Simulation summary

Crystal & Theory & Remark & Effective work function [eV] \\
\hline
a-Al$_{2}$O$_{3}$ with a crystalline RuZn overlayer, interfacial oxygen 4.5 nm⁻² & DFT-r2SCAN & a learned potential made the glass; this method failed its lab check & 5.425 \\
crystalline Ir on amorphous Al2O3 & DFT-r2SCAN & a learned potential made the glass; this method failed its lab check & 5.358 \\
a-HfSiO$_{4}$ with a crystalline Ta$_{3}$Os overlayer, interfacial oxygen 4.5 nm⁻² & DFT-r2SCAN & a learned potential made the glass; this method failed its lab check & 4.414 \\
CaTa on amorphous Al2O3 & DFT-r2SCAN & a learned potential made the glass; this method failed a lab check: effective work function on HfO₂ & 3.246 \\
a-HfSiO$_{4}$ with a Zr$_{3}$Rh overlayer & DFT-r2SCAN & a learned potential made the glass; this method failed a lab check: effective work function on HfO₂ & 3.929 \\
crystalline HfMoN2 on amorphous Al2O3 with 4.5 O/nm² between them & DFT-r2SCAN & a learned potential made the glass; this method failed its lab check & 5.127 \\
a-Al$_{2}$O$_{3}$ with a crystalline Ti$_{3}$ZrN$_{4}$ overlayer, interfacial oxygen 7 nm⁻² & DFT-r2SCAN & a learned potential made the glass; this method failed its lab check & 5.304 \\
largely disordered Lu3Al on amorphous ZrO2 with 7 O/nm² between them & DFT-r2SCAN & a learned potential made the glass; this method failed its lab check & 3.313 \\
a-HfO$_{2}$ with a crystalline Pt$_{3}$Hf overlayer, interfacial oxygen 7 nm⁻² & DFT-r2SCAN & a learned potential made the glass; this method failed its lab check & 5.313 \\
a-ZrO$_{2}$ with a crystalline Zr$_{3}$Mg overlayer & DFT-r2SCAN & a learned potential made the glass; this method failed its lab check & 3.538 \\
a-HfO$_{2}$ with a Ca$_{3}$Pt overlayer & DFT-r2SCAN & a learned potential made the glass; this method failed a lab check: effective work function on HfO₂ & 3.298 \\
a-ZrO$_{2}$ with a MoTl overlayer & DFT-r2SCAN & a learned potential made the glass; this method failed a lab check: effective work function on HfO₂ & 4.021 \\